First-principles data

B3PW91 gives RbHgF (rubidium mercury fluoride) in P4/nmm, #129 (fixed CsHgF cell) a calculated minimum direct band gap of 3.174 eV.
PBE0+SOC gives LiInTe2 in P-3m1 (at 2 GPa) a V/N of 25.6 Å3/atom.
PBEsol+U gives Sr3Zn3BiAs2H3 in R3, #146 a V/N of 19.1 Å3/atom.
PET-OMat-S (machine-learned potential) gives GeSi7 in P-4m2, #115 ((001) biaxial strain, ε = +4.5%) a mean κ_lat (T = 300 K) of 53.22 W m⁻¹ K⁻¹, a lattice contribution to the thermal conductivity normal to the c axis at room temperature of 65.59 W m⁻¹ K⁻¹, a lattice contribution to the c-axis thermal conductivity at room temperature of 28.48 W m⁻¹ K⁻¹ and a Tr(κ_L)/3 at room temperature with zero isotopic mass variance of 58.15 W m⁻¹ K⁻¹.
rMS-RPBEl predicts that Zr3MoCN3 in Amm2 (remark: doubtful: it includes the strain energy of another functional's geometry) has a heat of formation of -1.10 eV per atom.
PBEsol predicts that V6Zn2C (vanadium zinc carbide) in I4/mmm, #139 has a Debye temperature from elastic constants of 506.9 K.
r²SCAN+SOC gives intermetallic Nb8Ni3Ru in C2/m, #12 a V/N of 15.8 Å3/atom.
DSH predicts that KHf2N3 (potassium hafnium nitride) in P-3m1, #164 has a calculated minimum direct band gap of 3.900 eV.
optB86b-vdW gives intermetallic MoRhPt2Al4 in P4mm, #99 a DOS within ~0.2 eV of E_F of 0.603 states/eV per atom.
r²SCAN50 predicts that GaAl2BN4 in P3m1, #156 has a calculated band-gap energy of 7.80 eV.
rSCAN gives CaAgGa2Si (calcium silver gallium silicide) in Imm2, #44 (remark: doubtful: it includes the strain energy of another functional's geometry) a heat of formation of -0.35 eV per atom.
LDA predicts that In4Al2PAs5 in P3m1, #156 (remark: doubtful: the gap is so narrow that the bands may be inverted) has a m_e* of 0.03 mₑ.
PBEsol gives Ba4PoTe3 in Pm-3m, #221 ((001) biaxial strain, ε = +0.8%) a static ε_r of 13.4.
r²SCAN+D3(BJ) gives MgGeO3 in Pmma a heat of formation of -2.35 eV per atom. In experiments on MgGeO3 (phase not stated), the formation enthalpy is -1208.3 kJ/mol (298 K).
r2SCAN gives intermetallic MnFeGa2 in P4/mmm, #123 a calculated band-gap energy of 0.00 eV.
HSE06 gives Sb2Ga3BP6 in Pmm2, #25 a calculated band-gap energy of 0.00 eV.
vdW-DF-cx gives ZnZrO3 in R-3 a m_e* of 2.04 mₑ.
HSE06 predicts that Zn4SeS2Te in Cm (+1.2% uniaxial strain along [100]) has a unit-cell parameter a of 15.06 Å, a length of lattice vector b of 4.002 Å, a lattice parameter c of 6.947 Å, a crystal density of 4.796 g/cm³, an average nearest-neighbor distance ⟨d_NN⟩ of 2.411 Å and a minimum first-shell distance around Se of 2.451 Å.
HSE12s predicts that Cs2Na2Mg4As3P in I4mm (at 4 GPa) has a calculated band-gap energy of 1.63 eV.
r2SCAN predicts that Ga7PAs4Sb2 in R3m (remark: doubtful: the gap is so narrow that the bands may be crossed or inverted) has a calculated band-gap energy of 0.04 eV.
PBEsol predicts that Cd2HgZn3Se6 (cadmium mercury zinc selenide) in P3m1, #156 has a shear modulus (VRH average) of 19.80 GPa, a Young's modulus (Voigt–Reuss–Hill average) of 53.19 GPa, a single-crystal elastic constant C11 of 81.74 GPa, a single-crystal elastic constant C12 of 44.10 GPa and a single-crystal elastic constant C13 of 38.97 GPa.
HSE06 gives ScZrN2 (scandium zirconium nitride) in P4/mmm, #123 (-0.5% [110] uniaxial strain) a lowest zone-center optical phonon frequency (negative if imaginary) of 250.3 cm^-1.
LDA predicts that Pb3Sn3Se2Te4 in C2/m, #12 ((010) biaxial strain, ε = +3%) has a calculated minimum direct band gap of 0.252 eV.
rVV10 gives Ca4BiTe2Br in I4/mmm, #139 a heat of formation of -1.54 eV per atom.